Al3Co on top of HfO2 by r2SCAN meta-GGA (remark: a learned potential made the glass; this method failed a lab check: effective work function on HfO₂) -> effective work function 3.395 eV
AgIr on amorphous HfO2 by r2SCAN meta-GGA (remark: a learned potential made the glass; this method failed a lab check: effective work function on HfO₂) -> effective work function 4.091 eV
crystalline W3TiN4 on top of ZrO2, interfacial oxygen 2 nm⁻² by r2SCAN meta-GGA (remark: a learned potential made the glass; this method failed its lab check) -> effective work function 4.025 eV
Re3Ir on top of ZrO2 by r2SCAN meta-GGA (remark: a learned potential made the glass; this method failed a lab check: effective work function on HfO₂) -> effective work function 4.381 eV
MnSi on amorphous HfSiO4 by r2SCAN meta-GGA (remark: a learned potential made the glass; this method failed a lab check: effective work function on HfO₂) -> effective work function 4.530 eV
crystalline Hf3ZrC4 on top of HfSiO4, interfacial oxygen 4.5 nm⁻² by r2SCAN meta-GGA (remark: a learned potential made the glass; this method failed its lab check) -> effective work function 3.778 eV
Ta3In on top of SiO2 by r2SCAN meta-GGA (remark: a learned potential made the glass) -> effective work function 4.091 eV, work function of the parted electrode 4.321 eV, unrelaxed work of separation 0.438 J/m²
crystalline TiAlN2 on top of HfO2, interfacial oxygen 7 nm⁻² by r2SCAN meta-GGA (remark: a learned potential made the glass; this method failed its lab check) -> effective work function 6.128 eV
CoTa on top of SiO2 by r2SCAN meta-GGA (remark: a learned potential made the glass) -> effective work function 4.098 eV, work function of the parted electrode 4.014 eV
SnTi on amorphous HfO2 by r2SCAN meta-GGA (remark: a learned potential made the glass; this method failed a lab check: effective work function on HfO₂) -> effective work function 3.770 eV
Ru3Pt on amorphous HfO2 by r2SCAN meta-GGA (remark: a learned potential made the glass; this method failed a lab check: effective work function on HfO₂) -> effective work function 4.573 eV
crystalline Ti3AlN4 on top of HfO2, interfacial oxygen 7 nm⁻² by r2SCAN meta-GGA (remark: a learned potential made the glass; this method failed its lab check) -> effective work function 5.347 eV
Cr3Ir on amorphous Al2O3 by r2SCAN meta-GGA (remark: a learned potential made the glass; this method failed a lab check: effective work function on HfO₂) -> effective work function 4.347 eV
In3Ru on top of HfO2 by r2SCAN meta-GGA (remark: a learned potential made the glass; this method failed a lab check: effective work function on HfO₂) -> effective work function 3.931 eV
Al3Sr on top of HfO2 by r2SCAN meta-GGA (remark: a learned potential made the glass; this method failed a lab check: effective work function on HfO₂) -> effective work function 3.213 eV
crystalline Hf3AlN4 on amorphous ZrO2 with 2 O/nm² between them by r2SCAN meta-GGA (remark: a learned potential made the glass; this method failed its lab check) -> effective work function 3.497 eV
crystalline PtW on top of ZrO2 by r2SCAN meta-GGA (remark: a learned potential made the glass; this method failed its lab check) -> effective work function 4.343 eV
Ti3Ca on top of ZrO2 by r2SCAN meta-GGA (remark: a learned potential made the glass; this method failed a lab check: effective work function on HfO₂) -> effective work function 3.528 eV
Sc3Pt on top of HfSiO4 by r2SCAN meta-GGA (remark: a learned potential made the glass; this method failed a lab check: effective work function on HfO₂) -> effective work function 3.725 eV
crystalline Ni3Pt on top of ZrO2 by r2SCAN meta-GGA (remark: a learned potential made the glass; this method failed its lab check) -> effective work function 4.530 eV
crystalline PtV on amorphous HfSiO4 with 4.5 O/nm² between them by r2SCAN meta-GGA (remark: a learned potential made the glass; this method failed its lab check) -> effective work function 5.200 eV
largely disordered PbZr on top of Al2O3 by r2SCAN meta-GGA (remark: a learned potential made the glass; this method failed its lab check) -> effective work function 3.412 eV
CoTl on top of ZrO2 by r2SCAN meta-GGA (remark: a learned potential made the glass; this method failed a lab check: effective work function on HfO₂) -> effective work function 4.061 eV
W3Ni on top of HfO2 by r2SCAN meta-GGA (remark: a learned potential made the glass; this method failed a lab check: effective work function on HfO₂) -> effective work function 3.965 eV